formula; space group; system; theory; remark; result
FFe2N; No. 166; -; DFT (PBEsol); -; "DOS near E_F (about ±0.2 eV) 0.628 states/eV per atom; avg. Fermi velocity v_F 2.250 10⁵ m/s; spin polarisation near the Fermi level -49.84 %; largest single-site spin moment (m_max) 1.409 μ_B"
CuPt-ordered copper gallium sulfide; -; -; DFT-LDA; -; DOS near E_F (about ±0.2 eV) 0.138 states/eV per atom
As4CdGeP2; No. 187; P = 3 GPa; DFT (PBEsol); -; DOS near E_F (about ±0.2 eV) 0.317 states/eV per atom
GeMoSi; No. 65; -; revPBE; -; DOS near E_F (about ±0.2 eV) 0.143 states/eV per atom
CuPt-ordered Ga2AsSb; R3m; -1.5% uniaxial strain along [0001]; MS2; -; DOS near E_F (about ±0.2 eV) 0.015 states/eV per atom
C54 TiSi2; Fddd; -1.5% biaxial strain in the (010) plane; optB86b-vdW; -; DOS near E_F (about ±0.2 eV) 0.363 states/eV per atom
Co2NiRh; No. 25; +2.4% axial strain along [010] at fixed cross-section; DFT (PBE); -; "DOS near E_F (about ±0.2 eV) 1.058 states/eV per atom; spin polarisation near the Fermi level -47.44 %; largest single-site spin moment (m_max) 1.867 μ_B; strain-induced change in total energy 7.431 meV per atom; longitudinal stress in uniaxial tension (+) or compression (−) 8.406 GPa"
AgSe; No. 216; -; DFT-LDA; -; "DOS near E_F (about ±0.2 eV) 0.806 states/eV per atom; avg. Fermi velocity v_F 5.507 10⁵ m/s"
PtSi; Pm-3m; -; WC; -; "DOS near E_F (about ±0.2 eV) 0.327 states/eV per atom; avg. Fermi velocity v_F 9.775 10⁵ m/s"
MnFe2Si; Fm-3m; +2.4% uniaxial strain along [111]; RPBE; -; "DOS near E_F (about ±0.2 eV) 0.987 states/eV per atom; avg. Fermi velocity v_F 1.344 10⁵ m/s; spin polarisation near the Fermi level 97.40 %; largest single-site spin moment (m_max) 2.410 μ_B"
C3Hf2NTi2; No. 160; [1-100] axis strained uniaxially by +1.6%; DFT (PBEsol); -; "DOS near E_F (about ±0.2 eV) 0.183 states/eV per atom; strain-induced change in total energy 4.008 meV per atom; longitudinal stress in uniaxial tension (+) or compression (−) 7.248 GPa"
NbRu2Al; P4/mmm; -; DFT-LDA; -; "DOS near E_F (about ±0.2 eV) 0.308 states/eV per atom; avg. Fermi velocity v_F 4.516 10⁵ m/s; Hill-averaged shear modulus G_H 120.0 GPa; modulus of elasticity (Hill average) 310.6 GPa; C11 409.1 GPa; C12 171.3 GPa"
Ba2NbO6Ti; No. 123; -; DFT-LDA; -; DOS near E_F (about ±0.2 eV) 0.202 states/eV per atom
CoCuFe2; No. 10; biaxially strained by +2.4% in the (001) plane; DFT (PBEsol); -; "DOS near E_F (about ±0.2 eV) 0.935 states/eV per atom; avg. Fermi velocity v_F 2.807 10⁵ m/s; spin polarisation near the Fermi level -58.99 %; largest single-site spin moment (m_max) 2.577 μ_B"
BaInSb; No. 109; -; DFT (PBEsol); -; DOS near E_F (about ±0.2 eV) 0.507 states/eV per atom
ordered Nb0.5Ta0.5Co3; No. 123; -; DFT (PBEsol); -; DOS near E_F (about ±0.2 eV) 0.923 states/eV per atom
La2BiAlO6; P4/mmm; -; DFT (PBE); -; DOS near E_F (about ±0.2 eV) 0.373 states/eV per atom
ordered Hf0.75Zr0.25; No. 25; biaxially strained by +2.4% in the (010) plane; r2SCAN meta-GGA; -; "DOS near E_F (about ±0.2 eV) 0.670 states/eV per atom; avg. Fermi velocity v_F 4.192 10⁵ m/s"
Ge7Pb; No. 156; -; DFT (PBE); -; DOS near E_F (about ±0.2 eV) 0.150 states/eV per atom
delta-hafnium nitride; -; -; revPBE; -; "DOS near E_F (about ±0.2 eV) 0.314 states/eV per atom; avg. Fermi velocity v_F 10.62 10⁵ m/s"
NiPt2Ru; No. 123; in the unit cell of RuNiCu2; DFT-LDA; -; "DOS near E_F (about ±0.2 eV) 1.188 states/eV per atom; avg. Fermi velocity v_F 3.687 10⁵ m/s; largest single-site spin moment (m_max) 0.000 μ_B"
dicalcium nitride; No. 166; -; r2SCAN+D3(BJ); -; "DOS near E_F (about ±0.2 eV) 0.283 states/eV per atom; avg. Fermi velocity v_F 4.882 10⁵ m/s"
TaNbN2; Pmm2; at 10 GPa; revPBE; -; DOS near E_F (about ±0.2 eV) 0.057 states/eV per atom
AuSbSe2; P4mm; -; DFT-LDA; doubtful; DOS near E_F (about ±0.2 eV) 0.276 states/eV per atom
ordered ScVGe0.5Si0.5; No. 99; [100] axis strained uniaxially by -2%; DFT (PBE); -; "DOS near E_F (about ±0.2 eV) 0.903 states/eV per atom; spin polarisation near the Fermi level 3.98 %; largest single-site spin moment (m_max) 0.158 μ_B; strain-induced change in total energy -0.187 meV per atom; longitudinal stress in uniaxial tension (+) or compression (−) 0.381 GPa"
BiPb; No. 12; -; RPBE; -; DOS near E_F (about ±0.2 eV) 0.550 states/eV per atom
CSi7; No. 6; [100] axis strained uniaxially by -4.5%; DFT (PBE); -; "DOS near E_F (about ±0.2 eV) 0.094 states/eV per atom; strain-induced change in total energy 27.72 meV per atom; longitudinal stress in uniaxial tension (+) or compression (−) -11.10 GPa"
Sc2PCl3; P4/mmm; -1.5% uniaxial strain along [110]; DFT (PBEsol); -; "DOS near E_F (about ±0.2 eV) 0.313 states/eV per atom; strain-induced change in total energy 1.724 meV per atom; longitudinal stress in uniaxial tension (+) or compression (−) -1.579 GPa"
SbAs7; Pm; +1% biaxial strain in the (100) plane; PBE+D3(BJ); doubtful; DOS near E_F (about ±0.2 eV) 0.099 states/eV per atom
BaKO6Ti2; No. 123; biaxially strained by +0.8% in the (001) plane; DFT-LDA; -; "DOS near E_F (about ±0.2 eV) 0.492 states/eV per atom; strain-induced change in total energy 1.485 meV per atom; average in-plane stress (tensile positive) 2.756 GPa"
MoN2Nb; No. 164; -; DFT (PBE); -; "DOS near E_F (about ±0.2 eV) 0.384 states/eV per atom; avg. Fermi velocity v_F 6.146 10⁵ m/s"
CHfSiW; No. 47; -; DFT (PBE); -; "DOS near E_F (about ±0.2 eV) 0.558 states/eV per atom; Hill-averaged shear modulus G_H 64.22 GPa; modulus of elasticity (Hill average) 171.6 GPa; ν_VRH 0.336; longitudinal wave speed c_L in a polycrystal 4.757 km/s; polycrystalline shear wave velocity 2.362 km/s"